DFT results

compound; space group; theory; θD from the mean sound velocity [K]
orthorhombic TiWGe2Si2; F222, no. 22; r2SCAN meta-GGA; 490.0
monoclinic Mg4In2AsPN8; Pm, no. 6; r2SCAN meta-GGA; 598.1
orthorhombic BaCaCdPBi; Cmc2_1, no. 36; SevenNet-0 (machine-learned potential); 132.2
orthorhombic Ti2Al3Pt3; Pmmn, no. 59; PET-OMAD-S (machine-learned potential); 345.6
monoclinic V4Cr3; Cm, no. 8; DFT (PBEsol); 416.9
In3Ga2AsSb4; Cm; MACE-MPA-0+D3(BJ) (machine-learned potential); 203.2
Y2AgSe; Cmcm; DFT (PBEsol); 258.1
tetragonal AuGaSe2; P4_2/m, no. 84; DFT (PBEsol); 102.9
Zr5TiTa2N2; I4/mmm; SevenNet-l3i5 (machine-learned potential); 263.1
Ti4Ru3Ag; Fmmm; PET-OMat-S (machine-learned potential); 390.1
orthorhombic ordered Cd0.5Zn0.5Se; Pmn2_1, no. 31; DFT (PBEsol); 220.3
triclinic MgGaAlSe2STe; P1, no. 1; r2SCAN meta-GGA; 254.7